First-principles data

| crystal | space group | theory | bulk elastic modulus [GPa] | experimental value |
|---|---|---|---|---|
| AuBa2In5 | Amm2 | r²SCAN | 37 | - |
| Li2SrSnO4 | I-42m | r²SCAN+rVV10 | 84 | - |
| Sr4MnTi3O12 | Im-3m | r²SCAN+U | 189 | - |
| PbTeY2 | R-3m | r²SCAN+rVV10 | 58 | - |
| ordered ZrGe0.5Si1.5 | C222_1 | r²SCAN | 130 | - |
| B2CeNiO6 | R-3 | r²SCAN+U | 151 | - |
| BiTi6Tl | Pm-3 | r²SCAN | 108 | - |
| rock-salt BaTe | - | r²SCAN | 31 | bulk modulus = 30.5 GPa (NaCl type, mean cation polyhedral modulus, equals crystal's by symmetry) |
| Al3Ti2 | P4/m | r²SCAN | 119 | - |
| Mg2Nb2O8V | C2/c | r²SCAN+U | 151 | - |
| MgAg2Au3 | Cmmm | r²SCAN | 116 | - |
| ordered ZnTe0.75S0.25 | P-43m | r²SCAN | 55 | - |
| CSb2Sc4 | I4/mmm | r²SCAN | 84 | - |
| Br4CoCu | P2/m | r²SCAN | 17 | - |
| GaSb2Te4 | R-3m | r²SCAN+rVV10 | 35 | - |
| La2PtO4 | Cmce | r²SCAN | 142 | - |
| Fe3O16P4V | Pm | r²SCAN+U | 62 | - |
| GaHf2Sb3 | P-4m2 | r²SCAN | 101 | - |
| NiPdTe | Pnma | r²SCAN | 130 | - |
| CsMgScSe3 | Cmcm | r²SCAN | 27 | - |
| Ho5Li3S8 | R-3m | r²SCAN | 70 | - |
| MgAuGa | P-62m | r²SCAN+rVV10 | 91 | - |
| Cu3In4N5Sr8 | Immm | r²SCAN | 53 | - |
| BaCo2N2 | I4/mcm | r²SCAN | 89 | - |
| AuN4Sr8 | R-3m | r²SCAN+rVV10 | 35 | - |
| BaO3Sn2 | C2/c | r²SCAN+rVV10 | 47 | - |
| β-AlNaO2 | - | r²SCAN | 88 | - |
| BiLa3O6 | P2_1/c | r²SCAN | 51 | - |
| Pd3Te8 | R-3 | r²SCAN | 65 | - |
| AuNaPd2Si2 | Imma | r²SCAN | 113 | - |
| AsClEu2 | R-3m | r²SCAN | 33 | - |
| AuKSn | C2/m | r²SCAN | 25 | - |